DFT results

Calculations on Sr3Lu4O9 in R32 with DFT-r2SCAN yield a density of 7.50 g/cm³, an energy above competing phases of 68 meV/atom and a cohesive energy of 6.50 eV/atom. With DFT-r2SCAN, we obtain for CuNi$_{9}$Ta$_{2}$ in P4/mmm, no. 123 a density of 11.41 g/cm³, an energy above competing phases of 14 meV/atom, a cohesive energy of 5.35 eV/atom and a states at Fermi level of 0.44 per eV per atom. Calculations on Sc$_{5}$O$_{2}$ in C2/m, no. 12 with DFT-r2SCAN yield a density of 3.58 g/cm³, an energy above competing phases of 59 meV/atom, a cohesive energy of 5.47 eV/atom and a states at Fermi level of 0.59 per eV per atom. Calculations on Fe12GaSi3 in R-3m with DFT-r2SCAN yield a density of 7.52 g/cm³, an energy above competing phases of 33 meV/atom, a cohesive energy of 4.71 eV/atom and a states at Fermi level of 0.71 per eV per atom. Calculations on Ga$_{7}$Co$_{2}$Mg$_{3}$ in C2/c, no. 15 with revTPSS yield a density of 5.84 g/cm³ and a states at Fermi level of 0.39 per eV per atom. Calculations on barium zincate in P3$_{1}$21, no. 152 with DFT-r2SCAN yield a density of 5.80 g/cm³, an energy above competing phases of -11 meV/atom and a cohesive energy of 4.56 eV/atom. With DFT-r2SCAN, we obtain for Zn3Al2S6 in C2 a density of 3.28 g/cm³, an energy above competing phases of 19 meV/atom and a cohesive energy of 3.76 eV/atom. With DFT-r2SCAN, we obtain for TaCaB$_{4}$ in P6/mmm, no. 191 a density of 7.06 g/cm³, an energy above competing phases of -9 meV/atom, a cohesive energy of 6.40 eV/atom and a states at Fermi level of 0.30 per eV per atom.